Calculated properties

At the r²SCAN level, YSc3B8 (P6/mmm) (spin-orbit: if heavy) shows a 300 K resistivity of 8-nm-wide square nanowires from r2SCAN, corrected for spin-orbit interaction where applicable of 21.6 μΩ·cm.

At the r²SCAN level, Y3C2 (No. 164) (spin-orbit: if heavy) shows a 300 K resistivity of 8-nm-wide square nanowires from r2SCAN, corrected for spin-orbit interaction where applicable of 53.4 μΩ·cm.

At the r²SCAN level, Y4AsSe3 (No. 194) (spin-orbit: if heavy) shows a 300 K resistivity of 8-nm-wide square nanowires from r2SCAN, corrected for spin-orbit interaction where applicable of 42.6 μΩ·cm.

At the r²SCAN level, Cu4AlSi (P21/m) (spin-orbit: if heavy) shows a 300 K resistivity of 8-nm-wide square nanowires from r2SCAN, corrected for spin-orbit interaction where applicable of 15.8 μΩ·cm.